amorphous In-Ga oxide (In:Ga = 2:1), O atom (bonded to 4 In; 3.55 Å from the defect) at an O vacancy (charge +2; the missing O was bonded to 2 In and 1 Ga; nearest metals Ga at 1.9 Å, In at 2.5 Å, In at 2.8 Å, In at 3.2 Å and In at 3.6 Å) by DFT-r2SCAN (remark: not checked against measurements; a learned potential made the glass; includes a lasting rearrangement of the glass; without the cell's charged background, about 0.2 eV higher per unit of positive charge; with the core hole its sign may differ) => O 1s binding energy shift in the initial-state approximation, relative to the O mean in the pristine film -0.04 eV, initial-state contribution to the O 1s binding energy shift, referenced to the same atom with no defect present 0.01 eV
a-In–Ga–Zn–O with cation ratio In:Ga:Zn = 1:2:1, O atom (bonded to 3 Ga; 2.62 Å from the defect) at an O vacancy (charge +2; the missing O was bonded to 1 In, 1 Ga and 1 Zn; nearest metals Zn at 2.5 Å, In at 2.8 Å, Ga at 2.9 Å, Ga at 3.2 Å and Zn at 3.3 Å) by DFT-r2SCAN (remark: not checked against measurements; a learned potential made the glass; without the cell's charged background, about 0.2 eV higher per unit of positive charge; with the core hole its sign may differ) => O 1s binding energy shift in the initial-state approximation, relative to the O mean in the pristine film 0.90 eV, initial-state contribution to the O 1s binding energy shift, referenced to the same atom with no defect present 0.24 eV
amorphous InZnO_x (In/Zn = 1/2), O atom (bonded to 2 In and 2 Zn; to 2 In and 1 Zn without the defect; 3.63 Å from the defect) at an O vacancy with one H 4.2 Å away (charge -1; as H on metal; the missing O was bonded to 2 In and 2 Zn; the metals nearest to the vacant site are In at 1.6 Å, Zn at 2.0 Å, Zn at 2.5 Å, In at 3.1 Å and Zn at 3.3 Å) by DFT-r2SCAN (remark: not checked against measurements; a learned potential made the glass; it may ionize in a larger cell; metals trap two of the electrons, and in HSE06 such forms are almost never as stable as charge +1; without the cell's charged background, about 0.2 eV higher per unit of positive charge; with the core hole its sign may differ) => O 1s binding energy shift in the initial-state approximation, relative to the O mean in the pristine film -0.24 eV, initial-state contribution to the O 1s binding energy shift, referenced to the same atom with no defect present 0.28 eV
a-In–Ga–Zn–O with cation ratio In:Ga:Zn = 3:2:1, O atom (bonded to 2 Ga and 1 Zn; 3.67 Å from the defect) at interstitial H (charge +1; as a hydroxyl; nearest metals Ga at 2.4 Å, Zn at 2.5 Å, Ga at 2.8 Å, Zn at 2.9 Å and Ga at 3.1 Å) by DFT-r2SCAN (remark: not checked against measurements; a learned potential made the glass; without the cell's charged background, about 0.2 eV higher per unit of positive charge; with the core hole its sign may differ) => O 1s binding energy shift in the initial-state approximation, relative to the O mean in the pristine film -0.40 eV, initial-state contribution to the O 1s binding energy shift, referenced to the same atom with no defect present 0.14 eV
amorphous InGaO_x (In/Ga = 1/5), O atom (neighbours Ga at 1.88 Å (which has 5 O), Ga at 1.91 Å (4 O), Ga at 2.00 Å (4 O); 2.5 Å from the defect) at interstitial H (charge -1; as H on metal; nearest metals Ga at 1.6 Å, Ga at 2.3 Å, Ga at 2.4 Å, Ga at 2.8 Å and Ga at 3.0 Å) by DFT-r2SCAN (remark: not checked against measurements; a learned potential made the glass; usually not the lowest form at this charge; without the cell's charged background, about 0.2 eV higher per unit of positive charge; with the core hole its sign may differ) => O 1s binding energy shift in the initial-state approximation, relative to the O mean in the pristine film -0.43 eV, initial-state contribution to the O 1s binding energy shift, referenced to the same atom with no defect present -0.62 eV
amorphous Ga-Zn oxide (Ga:Zn = 1:1), O atom (bonded to 1 Ga and 2 Zn; 2.19 Å from the defect) at interstitial H (charge -1; as a hydroxyl; nearest metals Zn at 2.4 Å, Zn at 2.4 Å, Zn at 2.6 Å, Zn at 2.7 Å and Zn at 3.2 Å) by DFT-r2SCAN (remark: not checked against measurements; a learned potential made the glass; metals trap two of the electrons; includes a lasting rearrangement of the glass; without the cell's charged background, about 0.2 eV higher per unit of positive charge; with the core hole its sign may differ) => O 1s binding energy shift in the initial-state approximation, relative to the O mean in the pristine film -0.25 eV, initial-state contribution to the O 1s binding energy shift, referenced to the same atom with no defect present 0.31 eV
amorphous In<sub>2</sub>O<sub>3</sub>, O atom (bonded to 4 In; 3.27 Å from the defect) at interstitial H (charge -1; as a hydroxyl; nearest metals In at 2.6 Å, In at 2.7 Å, In at 2.7 Å, In at 2.9 Å and In at 2.9 Å) by DFT-r2SCAN (remark: not checked against measurements; a learned potential made the glass; metals trap two of the electrons, and in HSE06 such forms are almost never as stable as charge +1; includes a lasting rearrangement of the glass; without the cell's charged background, about 0.2 eV higher per unit of positive charge; with the core hole its sign may differ) => O 1s binding energy shift in the initial-state approximation, relative to the O mean in the pristine film -0.01 eV, initial-state contribution to the O 1s binding energy shift, referenced to the same atom with no defect present 0.07 eV
amorphous GaZnO_x (Ga/Zn = 1/5), interstitial H (charge -1; with two electrons trapped on metals) by DFT-r2SCAN (remark: not checked against measurements; a learned potential made the glass; without the cell's charged background, about 0.2 eV higher per unit of positive charge; with the core hole its sign may differ; some sites may ionize in a larger cell; most sites include a lasting rearrangement of the glass; most sites are probably less stable than at charge +1) => site-averaged initial-state chemical shift of the O 1s binding energy (mean for O up to 4 Å from the defect, OH groups excluded, relative to their own defect-free values, 30 defect sites) -0.04 eV, initial-state O 1s BE shift (avg. over non-OH O within 4 Å of the defect vs. same atoms without it, min. of 30 sites) -0.22 eV, initial-state O 1s binding energy shift (averaged over non-hydroxyl O within 4 Å of the defect, relative to the same atoms in the defect-free structure, maximum of 30 sites) 0.16 eV
amorphous InGaO_x (In/Ga = 1/1), O atom (bonded to 2 In and 2 Ga; 3.42 Å from the defect) at interstitial H (charge +1; as a hydroxyl; nearest metals In at 2.5 Å, Ga at 2.5 Å, Ga at 2.7 Å, Ga at 3.1 Å and Ga at 3.1 Å) by DFT-r2SCAN (remark: not checked against measurements; a learned potential made the glass; includes a lasting rearrangement of the glass; without the cell's charged background, about 0.2 eV higher per unit of positive charge; with the core hole its sign may differ) => O 1s binding energy shift in the initial-state approximation, relative to the O mean in the pristine film 0.82 eV, initial-state contribution to the O 1s binding energy shift, referenced to the same atom with no defect present 0.14 eV
amorphous GaZnO_x (Ga/Zn = 1/2), O atom (bonded to 1 Ga and 2 Zn; 3.51 Å from the defect) at an O vacancy holding one H (charge -1; as H on metal; the missing O was bonded to 1 Ga and 2 Zn; nearest metals Zn at 1.4 Å, Ga at 1.6 Å, Zn at 2.3 Å, Zn at 3.2 Å and Zn at 3.3 Å) by DFT-r2SCAN (remark: not checked against measurements; a learned potential made the glass; metals trap two of the electrons, and in HSE06 such forms are almost never as stable as charge +1; without the cell's charged background, about 0.2 eV higher per unit of positive charge; with the core hole its sign may differ) => O 1s binding energy shift in the initial-state approximation, relative to the O mean in the pristine film -0.46 eV, initial-state contribution to the O 1s binding energy shift, referenced to the same atom with no defect present -0.01 eV
amorphous InGaO_x (In/Ga = 1/2), O atom (bonded to 1 In and 2 Ga; 2.84 Å from the defect) at an O vacancy (charge +2; the missing O was bonded to 3 Ga; nearest metals Ga at 1.9 Å, Ga at 2.2 Å, Ga at 2.6 Å, In at 2.8 Å and Ga at 3.1 Å) by DFT-r2SCAN (remark: not checked against measurements; a learned potential made the glass; includes a lasting rearrangement of the glass; without the cell's charged background, about 0.2 eV higher per unit of positive charge; with the core hole its sign may differ) => O 1s binding energy shift in the initial-state approximation, relative to the O mean in the pristine film -0.58 eV, initial-state contribution to the O 1s binding energy shift, referenced to the same atom with no defect present -0.51 eV
a-In–Ga–Zn–O with cation ratio In:Ga:Zn = 1:4:1, O atom (bonded to 1 In and 2 Ga; 3.85 Å from the defect) at an O vacancy (charge +2; the missing O was bonded to 2 Ga and 1 Zn; nearest metals Ga at 2.3 Å, Zn at 2.4 Å, Ga at 2.6 Å, Ga at 3.5 Å and Ga at 3.6 Å) by DFT-r2SCAN (remark: not checked against measurements; a learned potential made the glass; without the cell's charged background, about 0.2 eV higher per unit of positive charge; with the core hole its sign may differ) => O 1s binding energy shift in the initial-state approximation, relative to the O mean in the pristine film 0.61 eV, initial-state contribution to the O 1s binding energy shift, referenced to the same atom with no defect present 0.01 eV
a-In–Ga–Zn–O with cation ratio In:Ga:Zn = 2:3:1, O atom (bonded to 2 In, 1 Ga and 1 Zn; to 1 In, 1 Ga and 1 Zn without the defect; 3.74 Å from the defect) at interstitial H (charge -1; as a hydroxyl; nearest metals Zn at 2.4 Å, In at 2.5 Å, In at 2.5 Å, Ga at 2.7 Å and Ga at 2.7 Å) by DFT-r2SCAN (remark: not checked against measurements; a learned potential made the glass; metals trap two of the electrons, and in HSE06 such forms are almost never as stable as charge +1; without the cell's charged background, about 0.2 eV higher per unit of positive charge; with the core hole its sign may differ) => O 1s binding energy shift in the initial-state approximation, relative to the O mean in the pristine film 0.31 eV, initial-state contribution to the O 1s binding energy shift, referenced to the same atom with no defect present 0.14 eV
a-In–Ga–Zn–O with cation ratio In:Ga:Zn = 1:3:6, O atom (bonded to 1 In and 2 Zn; 3.31 Å from the defect) at interstitial H (charge +1; as a hydroxyl; nearest metals Zn at 2.5 Å, Zn at 2.5 Å, Zn at 2.6 Å, Ga at 3.1 Å and In at 3.6 Å) by DFT-r2SCAN (remark: not checked against measurements; a learned potential made the glass; includes a lasting rearrangement of the glass; without the cell's charged background, about 0.2 eV higher per unit of positive charge; with the core hole its sign may differ) => O 1s binding energy shift in the initial-state approximation, relative to the O mean in the pristine film -0.53 eV, initial-state contribution to the O 1s binding energy shift, referenced to the same atom with no defect present 0.12 eV
amorphous InZnO_x (In/Zn = 1/5), O atom (bonded to 4 Zn; 3.62 Å from the defect) at interstitial H (charge -1; as H on metal; nearest metals Zn at 1.7 Å, In at 1.9 Å, In at 2.8 Å, Zn at 2.8 Å and Zn at 2.9 Å) by DFT-r2SCAN (remark: not checked against measurements; a learned potential made the glass; usually not the lowest form at this charge; without the cell's charged background, about 0.2 eV higher per unit of positive charge; with the core hole its sign may differ) => O 1s binding energy shift in the initial-state approximation, relative to the O mean in the pristine film 0.18 eV, initial-state contribution to the O 1s binding energy shift, referenced to the same atom with no defect present 0.21 eV
a-In–Ga–Zn–O with cation ratio In:Ga:Zn = 2:1:2, O atom (bonded to 2 In and 1 Zn; 3.69 Å from the defect) at an O vacancy (charge +2; the missing O was bonded to 3 In and 1 Zn; nearest metals Zn at 2.0 Å, In at 2.2 Å, In at 2.6 Å, Zn at 2.8 Å and In at 3.2 Å) by DFT-r2SCAN (remark: not checked against measurements; a learned potential made the glass; without the cell's charged background, about 0.2 eV higher per unit of positive charge; with the core hole its sign may differ) => O 1s binding energy shift in the initial-state approximation, relative to the O mean in the pristine film -0.53 eV, initial-state contribution to the O 1s binding energy shift, referenced to the same atom with no defect present -0.18 eV
amorphous InZnO_x (In/Zn = 5/1), O atom (bonded to 3 In and 1 Zn; 3.69 Å from the defect) at an O vacancy (charge 0; the missing O was bonded to 3 In; nearest metals In at 1.5 Å, In at 1.9 Å, In at 2.7 Å, In at 2.8 Å and Zn at 2.9 Å) by DFT-r2SCAN (remark: not checked against measurements; a learned potential made the glass; with the core hole its sign may differ) => O 1s binding energy shift in the initial-state approximation, relative to the O mean in the pristine film 0.52 eV, initial-state contribution to the O 1s binding energy shift, referenced to the same atom with no defect present -0.07 eV
amorphous InGaZnO4 of low density (5.24 g/cm³), O atom (bonded to 2 In and 2 Zn; 2.57 Å from the defect) at an O vacancy holding one H (charge -1; as H on metal; the missing O was bonded to 2 In and 1 Zn; nearest metals In at 1.5 Å, In at 1.8 Å, Zn at 2.1 Å, Ga at 3.3 Å and Zn at 3.5 Å) by DFT-r2SCAN (remark: not checked against measurements; a learned potential made the glass; it may ionize in a larger cell; metals trap two of the electrons, and in HSE06 such forms are almost never as stable as charge +1; without the cell's charged background, about 0.2 eV higher per unit of positive charge; with the core hole its sign may differ) => O 1s binding energy shift in the initial-state approximation, relative to the O mean in the pristine film -0.07 eV, initial-state contribution to the O 1s binding energy shift, referenced to the same atom with no defect present 0.24 eV
amorphous InZnO_x (In/Zn = 2/1), O atom (bonded to 1 In and 3 Zn; 2.63 Å from the defect) at an O vacancy with one H 3.3 Å away (charge -1; as H on metal; the missing O was bonded to 3 In and 1 Zn; the metals nearest to the vacant site are In at 1.8 Å, In at 1.9 Å, In at 2.0 Å, In at 3.4 Å and In at 3.5 Å) by DFT-r2SCAN (remark: not checked against measurements; a learned potential made the glass; metals trap two of the electrons, and in HSE06 such forms are almost never as stable as charge +1; without the cell's charged background, about 0.2 eV higher per unit of positive charge; with the core hole its sign may differ) => O 1s binding energy shift in the initial-state approximation, relative to the O mean in the pristine film 0.06 eV, initial-state contribution to the O 1s binding energy shift, referenced to the same atom with no defect present 0.06 eV
a-In–Ga–Zn–O with cation ratio In:Ga:Zn = 3:1:1, O atom (neighbours In at 2.02 Å (which has 5 O), In at 2.07 Å (5 O), In at 2.31 Å (5 O); 2.58 Å from the defect) at interstitial H (charge -1; as H on metal; nearest metals Zn at 1.6 Å, In at 2.3 Å, In at 2.6 Å, Zn at 3.7 Å and Ga at 3.7 Å) by DFT-r2SCAN (remark: not checked against measurements; a learned potential made the glass; usually not the lowest form at this charge; includes a lasting rearrangement of the glass; without the cell's charged background, about 0.2 eV higher per unit of positive charge; with the core hole its sign may differ) => O 1s binding energy shift in the initial-state approximation, relative to the O mean in the pristine film -0.30 eV, initial-state contribution to the O 1s binding energy shift, referenced to the same atom with no defect present -0.63 eV
amorphous In-Ga-Zn oxide (In:Ga:Zn = 1:1:4), O atom (bonded to 2 In and 2 Zn; 3.86 Å from the defect) at interstitial H (charge +1; as a hydroxyl; nearest metals Zn at 2.4 Å, Ga at 2.4 Å, Zn at 2.6 Å, In at 2.7 Å and Ga at 3.3 Å) by DFT-r2SCAN (remark: not checked against measurements; a learned potential made the glass; includes a lasting rearrangement of the glass; without the cell's charged background, about 0.2 eV higher per unit of positive charge; with the core hole its sign may differ) => O 1s binding energy shift in the initial-state approximation, relative to the O mean in the pristine film 0.27 eV, initial-state contribution to the O 1s binding energy shift, referenced to the same atom with no defect present 0.15 eV
amorphous GaZnO_x (Ga/Zn = 2/1), O atom (bonded to 1 Ga and 2 Zn; 3.45 Å from the defect) at an O vacancy with one H 3.5 Å away (charge -1; as H on metal; the missing O was bonded to 2 Ga and 1 Zn; the metals nearest to the vacant site are Ga at 1.3 Å, Ga at 1.8 Å, Zn at 2.1 Å, Ga at 3.2 Å and Ga at 3.5 Å) by DFT-r2SCAN (remark: not checked against measurements; a learned potential made the glass; metals trap two of the electrons; without the cell's charged background, about 0.2 eV higher per unit of positive charge; with the core hole its sign may differ) => O 1s binding energy shift in the initial-state approximation, relative to the O mean in the pristine film -0.43 eV, initial-state contribution to the O 1s binding energy shift, referenced to the same atom with no defect present -0.29 eV
amorphous In-Ga oxide (In:Ga = 3:1), O atom (bonded to 1 In and 2 Ga; to 2 In and 2 Ga without the defect; 3.28 Å from the defect) at an O vacancy (charge +2; the missing O was bonded to 2 In and 1 Ga; nearest metals Ga at 2.0 Å, In at 2.5 Å, In at 3.0 Å, In at 3.2 Å and Ga at 3.4 Å) by DFT-r2SCAN (remark: not checked against measurements; a learned potential made the glass; includes a lasting rearrangement of the glass; without the cell's charged background, about 0.2 eV higher per unit of positive charge; with the core hole its sign may differ) => O 1s binding energy shift in the initial-state approximation, relative to the O mean in the pristine film -0.32 eV, initial-state contribution to the O 1s binding energy shift, referenced to the same atom with no defect present -0.48 eV
a-In–Ga–Zn–O with cation ratio In:Ga:Zn = 10:1:1, O atom (bonded to 2 In and 2 Zn; 3.07 Å from the defect) at an O vacancy with one H 3.6 Å away (charge -1; as H on metal; the missing O was bonded to 3 In and 1 Zn; the metals nearest to the vacant site are In at 1.7 Å, In at 2.0 Å, In at 2.3 Å, In at 3.5 Å and In at 3.9 Å) by DFT-r2SCAN (remark: not checked against measurements; a learned potential made the glass; it may ionize in a larger cell; metals trap two of the electrons, and in HSE06 such forms are almost never as stable as charge +1; without the cell's charged background, about 0.2 eV higher per unit of positive charge; with the core hole its sign may differ) => O 1s binding energy shift in the initial-state approximation, relative to the O mean in the pristine film 0.06 eV, initial-state contribution to the O 1s binding energy shift, referenced to the same atom with no defect present 0.07 eV
a-In–Ga–Zn–O with cation ratio In:Ga:Zn = 3:1:2, O atom (bonded to 2 In and 2 Zn; 2.80 Å from the defect) at interstitial H (charge +1; as a hydroxyl; nearest metals Zn at 2.5 Å, In at 2.5 Å, In at 2.8 Å, In at 2.9 Å and Ga at 2.9 Å) by DFT-r2SCAN (remark: not checked against measurements; a learned potential made the glass; without the cell's charged background, about 0.2 eV higher per unit of positive charge; with the core hole its sign may differ) => O 1s binding energy shift in the initial-state approximation, relative to the O mean in the pristine film 0.05 eV, initial-state contribution to the O 1s binding energy shift, referenced to the same atom with no defect present 0.10 eV
a-In–Ga–Zn–O with cation ratio In:Ga:Zn = 2:1:3, O atom (bonded to 1 In, 1 Ga and 1 Zn; 3.99 Å from the defect) at interstitial H (charge -1; as H on metal; nearest metals Zn at 1.7 Å, In at 1.9 Å, Zn at 2.9 Å, Zn at 3.4 Å and Ga at 3.5 Å) by DFT-r2SCAN (remark: not checked against measurements; a learned potential made the glass; usually not the lowest form at this charge; includes a lasting rearrangement of the glass; without the cell's charged background, about 0.2 eV higher per unit of positive charge; with the core hole its sign may differ) => O 1s binding energy shift in the initial-state approximation, relative to the O mean in the pristine film 0.05 eV, initial-state contribution to the O 1s binding energy shift, referenced to the same atom with no defect present -0.14 eV
amorphous InZnO_x (In/Zn = 1/3), O atom (bonded to 1 In and 3 Zn; 2.76 Å from the defect) at two interstitial H from a split H2 (charge 0; as one H on metal and a hydroxyl; the metals nearest to either H are Zn at 1.6 Å, Zn at 1.7 Å, Zn at 2.5 Å, Zn at 2.5 Å and In at 2.7 Å) by DFT-r2SCAN (remark: not checked against measurements; a learned potential made the glass; includes a lasting rearrangement of the glass; with the core hole its sign may differ) => O 1s binding energy shift in the initial-state approximation, relative to the O mean in the pristine film 0.13 eV, initial-state contribution to the O 1s binding energy shift, referenced to the same atom with no defect present 0.15 eV